Computed values

Zn2RuLa2 (C2/m)
functional: r²SCAN
volume-normalised absorption cross-section of a small spherical particle in water over 400–700 nm: 16 μm²/μm³
volume-normalised absorption cross-section of a small spherical particle in water over 700–1350 nm: 4.7 μm²/μm³

NpAgRbBr6 (P-31c)
functional: r²SCAN+U
local magnetic moment on Np: 3.00 μB

CsTl3Po2 (Immm)
functional: r²SCAN+rVV10
Po 6p PDOS per atom integrated over occupied states: 4.4
centre of gravity of the occupied Po 6p states with respect to the top of the valence band: -1.86 eV

ZnRu2La6 (C2/m)
functional: r²SCAN
Zn 3d PDOS per atom integrated over occupied states: 9.9
Zn 3d-band center vs. E_F (occupied states): -7.07 eV

C9H6FNO2 (P21/c)
functional: r²SCAN+rVV10
shortest H–O bond length: 1.01 Å
shortest H–N bond length: 1.02 Å
shortest C–H bond length: 1.08 Å
shortest C–O bond length: 1.25 Å
shortest C–N bond length: 1.34 Å
shortest C–F bond length: 1.35 Å

In2PdMg5 (I4/mmm)
functional: r²SCAN
mean atomic volume: 20.4 Å^3/atom

ZnCo2CaGe2 (P-3m1)
functional: r²SCAN
Fermi-level density of states: 0.36 per eV per atom

cubic FeKRb2F6
functional: r²SCAN+U
Rb 4p PDOS per atom integrated over occupied states: 6.0
centre of gravity of the occupied Rb 4p states with respect to the top of the valence band: -8.16 eV
K 3p PDOS per atom integrated over occupied states: 6.0
centre of gravity of the occupied K 3p states with respect to the top of the valence band: -10.02 eV
Fe 3d PDOS per atom integrated over occupied states: 5.5
centre of gravity of the occupied Fe 3d states with respect to the top of the valence band: -4.96 eV